First-principles data

Calculations on Pd2AuCd in P4/mmm with r²SCAN yield an electrical resistivity due to phonon scattering at 300 K in the direction of highest conductivity, calculated with r²SCAN of 2.08 μΩ cm, a resistivity anisotropy ρ_max/ρ_min (r2SCAN) of 1.49, a phonon-limited resistivity at 77 K from the Ziman formula (r2SCAN) of 0.51 μΩ cm, a r2SCAN phonon-limited TCR at 300 K of 0.349 % per K, a Drude scattering time τ at 300 K of 46.3 fs and an intraband plasma energy at the r2SCAN level of 6.29 eV. Calculations on TlBi in P21/m with r²SCAN yield an electrical resistivity due to phonon scattering at 300 K in the direction of highest conductivity, calculated with r²SCAN of 43.60 μΩ cm, a resistivity anisotropy ρ_max/ρ_min (r2SCAN) of 2.74, a phonon-limited resistivity at 77 K from the Ziman formula (r2SCAN) of 17.90 μΩ cm, a r2SCAN phonon-limited TCR at 300 K of 0.335 % per K, a r2SCAN Drude scattering time τ at 300 K of 2.6 fs and an intraband plasma energy at the r2SCAN level of 5.05 eV. With r²SCAN, we obtain for CaYAlSi2 in Pnma an electrical resistivity due to phonon scattering at 300 K in the direction of highest conductivity, calculated with r²SCAN of 25.36 μΩ cm, a resistivity anisotropy ρ_max/ρ_min (r2SCAN) of 1.43, a phonon-limited resistivity at 77 K from the Ziman formula (r2SCAN) of 2.87 μΩ cm, a r2SCAN phonon-limited TCR at 300 K of 0.394 % per K, a r2SCAN Drude scattering time τ at 300 K of 20.2 fs and an intraband plasma energy at the r2SCAN level of 2.89 eV. Calculations on La2RhIrB2 in P21 with r²SCAN yield an electrical resistivity due to phonon scattering at 300 K in the direction of highest conductivity, calculated with r²SCAN of 75.59 μΩ cm, a resistivity anisotropy ρ_max/ρ_min (r2SCAN) of 2.46, a phonon-limited resistivity at 77 K from the Ziman formula (r2SCAN) of 16.23 μΩ cm, a temperature coefficient of the phonon-limited resistivity at 300 K of 0.387 % per K, a r2SCAN Drude scattering time τ at 300 K of 17.0 fs and an intraband plasma energy at the r2SCAN level of 1.73 eV. Calculations on V6IrSi in Pm-3 with r²SCAN yield an electrical resistivity due to phonon scattering at 300 K in the direction of highest conductivity, calculated with r²SCAN of 91.32 μΩ cm, a resistivity anisotropy ρ_max/ρ_min (r2SCAN) of 1.00, a phonon-limited resistivity at 77 K from the Ziman formula (r2SCAN) of 9.09 μΩ cm, a r2SCAN phonon-limited TCR at 300 K of 0.390 % per K, a r2SCAN Drude scattering time τ at 300 K of 5.2 fs and an intraband plasma energy at the r2SCAN level of 3.20 eV. Calculations on ScNbB4 in P6/mmm with r²SCAN yield an electrical resistivity due to phonon scattering at 300 K in the direction of highest conductivity, calculated with r²SCAN of 6.90 μΩ cm, a resistivity anisotropy ρ_max/ρ_min (r2SCAN) of 1.76, a phonon-limited resistivity at 77 K from the Ziman formula (r2SCAN) of 0.35 μΩ cm, a r2SCAN phonon-limited TCR at 300 K of 0.525 % per K, a r2SCAN Drude scattering time τ at 300 K of 30.9 fs and an intraband plasma energy at the r2SCAN level of 4.43 eV. With r²SCAN, we obtain for PtGa in P213 an electrical resistivity due to phonon scattering at 300 K in the direction of highest conductivity, calculated with r²SCAN of 28.29 μΩ cm, a resistivity anisotropy ρ_max/ρ_min (r2SCAN) of 1.00, a Ziman resistivity ρe-ph at T = 77 K of 5.50 μΩ cm, a r2SCAN phonon-limited TCR at 300 K of 0.349 % per K, a r2SCAN Drude scattering time τ at 300 K of 15.9 fs and an intraband plasma energy at the r2SCAN level of 3.29 eV. Calculations on CaPt2AuB in P4mm with r²SCAN yield an electrical resistivity due to phonon scattering at 300 K in the direction of highest conductivity, calculated with r²SCAN of 7.42 μΩ cm, a resistivity anisotropy ρ_max/ρ_min (r2SCAN) of 1.04, a phonon-limited resistivity at 77 K from the Ziman formula (r2SCAN) of 1.31 μΩ cm, a r2SCAN phonon-limited TCR at 300 K of 0.383 % per K, a Drude scattering time τ at 300 K of 37.7 fs and an intraband plasma energy at the r2SCAN level of 4.12 eV. Calculations on HfNb6Mo5 in P3m1 with r²SCAN yield an electrical resistivity due to phonon scattering at 300 K in the direction of highest conductivity, calculated with r²SCAN of 15.90 μΩ cm, a resistivity anisotropy ρ_max/ρ_min (r2SCAN) of 1.20, a phonon-limited resistivity at 77 K from the Ziman formula (r2SCAN) of 2.39 μΩ cm, a r2SCAN phonon-limited TCR at 300 K of 0.367 % per K, a r2SCAN Drude scattering time τ at 300 K of 7.6 fs and an intraband plasma energy at the r2SCAN level of 6.17 eV. Calculations on GaHf4Ge3Te4 in P-42m with r²SCAN yield an electrical resistivity due to phonon scattering at 300 K in the direction of highest conductivity, calculated with r²SCAN of 13.09 μΩ cm, a resistivity anisotropy ρ_max/ρ_min (r2SCAN) of 12.90, a phonon-limited resistivity at 77 K from the Ziman formula (r2SCAN) of 2.83 μΩ cm, a r2SCAN phonon-limited TCR at 300 K of 0.364 % per K, a r2SCAN Drude scattering time τ at 300 K of 19.7 fs and an intraband plasma energy at the r2SCAN level of 3.62 eV. Calculations on B1 zirconium carbide with r²SCAN yield an electrical resistivity due to phonon scattering at 300 K in the direction of highest conductivity, calculated with r²SCAN of 18.22 μΩ cm, a resistivity anisotropy ρ_max/ρ_min (r2SCAN) of 1.00, a phonon-limited resistivity at 77 K from the Ziman formula (r2SCAN) of 0.92 μΩ cm, a r2SCAN phonon-limited TCR at 300 K of 0.504 % per K, a r2SCAN Drude scattering time τ at 300 K of 25.9 fs and an intraband plasma energy at the r2SCAN level of 3.22 eV. With r²SCAN, we obtain for La3ThSi8 in P6/mmm an electrical resistivity due to phonon scattering at 300 K in the direction of highest conductivity, calculated with r²SCAN of 27.13 μΩ cm, a resistivity anisotropy ρ_max/ρ_min (r2SCAN) of 2.49, a phonon-limited resistivity at 77 K from the Ziman formula (r2SCAN) of 4.80 μΩ cm, a r2SCAN phonon-limited TCR at 300 K of 0.380 % per K, a r2SCAN Drude scattering time τ at 300 K of 5.2 fs and an intraband plasma energy at the r2SCAN level of 5.29 eV.